Hf3ZrC (Pm-3m) | LDA | energy of formation -0.29 eV/atom